With r2SCAN+rVV10, we obtain for the reaction O-H* + Ru(PhEt)(Et-chd) → O-Ru(Et-chd)(PhEt·H)* (Ru(PhEt)(Et-chd) = (1-ethyl-1,4-cyclohexadiene)(ethylbenzene)ruthenium) on O-terminated TiN(111) with 1 ML O on the sites of the next N layer and H on 1/3 of the O atoms (surface cell area 0.93 nm²) (remark: not checked against measurements; the path runs on past a lower product) a ΔE, separated reactants → adsorbed products of -0.28 eV.

With transition-state theory on HSE06-D3(BJ)//r2SCAN+rVV10, we obtain for tetrakis(tert-butoxo)hafnium adsorbed on chlorinated m-HfO₂(1̄11) (2.3 terminal Cl/nm², 6.9 bridging Cl/nm²) (surface cell area 1.31 nm²) (remark: not checked against measurements; includes the strain of a crowded layer) an Arrhenius activation energy of molecular desorption at 250 °C of 1.10 eV, a log10 of the first-order rate constant for molecular desorption in s⁻¹ at 150 °C of 6.1, a log10 of the first-order rate constant for molecular desorption in s⁻¹ at 250 °C of 8.6, a log10 of the first-order rate constant for molecular desorption in s⁻¹ at 350 °C of 10.3 and a log10 of the first-order rate constant for molecular desorption in s⁻¹ at 450 °C of 11.5.

Calculations on the reaction Mo(PhEt)2 → C16H19Mo* + H* (by C-H scission; Mo(PhEt)2 = bis(ethylbenzene)molybdenum) at a full inhibitor layer of aniline (bound by aniline → C6H6N* + ½ H2; 2.7 per nm²), less one molecule per cell, on bare W(110) (1.48 nm² cell, gas at 10 Pa) with transition-state theory on optB88-vdW//r2SCAN+rVV10 (remark: not checked against measurements; with estimated vibrations) yield a log10 of the reverse rate constant in s⁻¹ at 250 °C of 4.0.

With transition-state theory on ωB97M-V//r2SCAN+rVV10, we obtain for bis(cyclopentadienyl)nickel adsorbed on a full inhibitor layer of (dimethylamino)trimethylsilane (bound by SiMe3(NMe2) + H* → SiC3H9* + C2H7N; 2.8 per nm²), less one molecule per cell, on amorphous SiO2 with 4.1 OH per nm² (1.45 nm² cell, gas at 10 Pa) (remark: not checked against measurements; one patch of a glass that a learned potential made; the slab has a lower form; with estimated vibrations) a log10 of the fractional coverage of physisorbed or chemisorbed intact molecules in equilibrium with the gas at 250 °C, not counting reactions of -5.7.

With optB88-vdW//r2SCAN+rVV10, we obtain for the reaction [C4H11O3Si]H* + Hf(NMe2)4 → [C4H11O3Si]Hf(NMe2)3* + HNMe2 (Hf(NMe2)4 = tetrakis(dimethylamido)hafnium) at a full inhibitor layer of butyltrihydroxysilane (bound by Si(nBu)(OH)3 → SiC4H11O3* + ½ H2; 5.1 per nm²) on bare Ru(0001) surface (surface cell area 1.57 nm²) (remark: not checked against measurements; an unconfirmed saddle) a transition-state level, with the zero of energy at the separated reactants of 0.73 eV and a reaction barrier from the adsorbed state of 1.61 eV.

Calculations on the reaction N-H* + Ru(dmbd)(CO)3 → N-Ru(CO)3(dmbd·H)* (Ru(dmbd)(CO)3 = tricarbonyl(2,3-dimethylbutadiene)ruthenium) on Si(100)-(2×1), with one NH2 and one H on each dimer, and every NH2 on the same side of the row (1.18 nm² cell) with ωB97M-V//r2SCAN+rVV10 (remark: not checked against measurements) yield a ΔE, separated reactants → adsorbed products of 0.61 eV.

With transition-state theory on r2SCAN+rVV10, we obtain for the reaction Al(iBu)3 → Al(iBu)2* + iBu* (Al(iBu)3 = triisobutylaluminium) at a full inhibitor layer of aniline (bound by aniline → C6H6N* + ½ H2; 2.6 per nm²) on bare Mo(110) surface (1.54 nm² periodic slab, gas held at 10 Pa) (remark: not checked against measurements; from a constrained structure, not a true saddle; with estimated vibrations) a log10 of the pre-exponential factor for the reaction from the adsorbed state in s⁻¹ at 250 °C of 11.9 and a log10(k/s⁻¹) from the adsorbed state at 250 °C of -26.8.

With transition-state theory on r2SCAN+rVV10, we obtain for the reaction HfCl4 → HfCl3* + Cl* at a full inhibitor layer of CF3C2H4SH (bound by CF3C2H4SH → C3H4SF3* + ½ H2; 6.1 per nm²), less one molecule per cell, on bare Cu(111) (1.48 nm² cell, gas at 10 Pa) (remark: not checked against measurements; the inhibitors move aside, over an unknown barrier; the product can fall back, so it assumes a further step that takes 1 s; the reference layer relaxed to a lower form; the top may be a constrained point on the way into the layer; with estimated vibrations) a log10 of the net turnover frequency in s⁻¹ at 150 °C, neglecting competing reactions of -23.6, a log10 of the net turnover frequency in s⁻¹ at 250 °C, neglecting competing reactions of -21.4 and a log10 of the net turnover frequency in s⁻¹ at 350 °C, neglecting competing reactions of -19.9.

With transition-state theory on r2SCAN+rVV10, we obtain for the reaction N-H* + Ru(EtCp)2 → N-Ru(EtCp)* + EtCpH (Ru(EtCp)2 = bis(ethylcyclopentadienyl)ruthenium) at a full inhibitor layer of phenol (bound by phenol → C6H5O* + H*; 1.7 per nm²) on amorphous Si₃N₄ with 4.3 NH₂ and 4.3 NH per 100 Å² of surface (1.16 nm² periodic slab, gas held at 10 Pa) (remark: not checked against measurements; its edge-sharing tetrahedra may be unusually reactive; one patch of a glass that a learned potential made; the slab has a lower form; with estimated vibrations) a kB T² d ln k/dT for the reaction from the adsorbed state at 250 °C of 2.63 eV, a log10 of the pre-exponential factor for the reaction from the adsorbed state in s⁻¹ at 250 °C of 12.9, a log10(k/s⁻¹) from the adsorbed state at 250 °C of -12.4, a log10 of the reverse rate constant in s⁻¹ at 250 °C of 7.3, an Ea,des of the gaseous product at 250 °C (Arrhenius) of 0.82 eV and a log10 of the frequency factor for desorption of the gaseous product in s⁻¹ at 250 °C of 18.4.

Calculations on the reaction F* + HfCl4 → Cl* + HfFCl3 at a full inhibitor layer of (dimethylamino)trimethylsilane (bound by SiMe3(NMe2) → SiMe3(NMe2)*; 0.9 per nm²) on F-terminated amorphous Al₂O₃ (7.2 F nm⁻²) (1.11 nm² periodic slab, gas held at 10 Pa) with transition-state theory on r2SCAN+rVV10 (remark: not checked against measurements; from a constrained structure, not a true saddle; one patch of a glass that a learned potential made; the slab has a lower form; with estimated vibrations) yield a log10 of the net turnover frequency in s⁻¹ at 150 °C, neglecting competing reactions of 1.8, a log10 of the net turnover frequency in s⁻¹ at 250 °C, neglecting competing reactions of 3.9 and a log10 of the net turnover frequency in s⁻¹ at 350 °C, neglecting competing reactions of 3.9.

With transition-state theory on HSE06-D3(BJ)//r2SCAN+rVV10, we obtain for H2 adsorbed on amorphous MoO3 with 4.1 OH per nm² (a model of molybdenum's native oxide), carrying the product of O-H* + Ru(EtCp)(dmpd) → O-Ru(EtCp)* + Hdmpd (1.46 nm² periodic slab, gas held at 10 Pa) (remark: not checked against measurements; one patch of a glass that a learned potential made; the precursor's own reaction is doubtful) a log10 of the fractional coverage of physisorbed or chemisorbed intact molecules in equilibrium with the gas at 250 °C, not counting reactions of -7.0.